Crystal	Symmetry	System	Method	Remark	Result	experiment
ZnTe	-	-	DD-r²SCANH	-	calculated E_g 2.50 eV	band gap = 2.26 eV (298 K)
In4Ga3P3As4	R3m	+3% uniaxial strain along [0001], other dimensions held	PET-OMat-S (machine-learned potential)	without LO-TO splitting	highest optical phonon frequency at Γ 321 cm⁻¹	-
ZrNbAs	I4/mmm	on the lattice of ZrNbSb	DFT (PBEsol)	without LO-TO splitting	highest optical phonon frequency at Γ 222 cm⁻¹	-
TaNb2Co6Cu3	Immm	-	DFT (r2SCAN)	-	longitudinal sound speed in the polycrystalline material 5.617 km/s; polycrystalline transverse sound velocity 2.612 km/s; elastic-constant Debye temperature T_D 380.8 K	-